Q: What does r²SCAN give for Sc2Fe5SiB2 (Pbam)?
A: The net magnetic moment μ is 0.0 μ_B/atom.

Q: What does r²SCAN+rVV10 give for C20H22Br2I2N8O4S2 (P-1)?
A: The electron occupation of the 2p subshell per nitrogen atom is 3.6, the occupied N 2p band centre relative to the VBM is -5.54 eV, the electron occupation of the 3p subshell per sulfur atom is 1.5, the occupied S 3p band centre relative to the VBM is -7.42 eV, the electron occupation of the 5p subshell per iodine atom is 5.0 and the occupied I 5p band centre relative to the VBM is -1.24 eV.

Task: estimate the r²SCAN result for Sr4ScIn5 intermetallic (P4/mmm).
Answer: L* value 80, CIELAB a* (+ red, − green) 2, CIE 1976 b* coordinate 3 and colour coordinate C* (CIELAB) 3

Task: estimate the r²SCAN+rVV10 result for Ba8Sb3AsBr4 (R-3m).
Answer: mean Bader effective charge QB of Ba 1.36 e, mean Bader effective charge QB of Sb -1.83 e, mean Bader effective charge QB of As -1.89 e and mean Bader effective charge QB of Br -0.87 e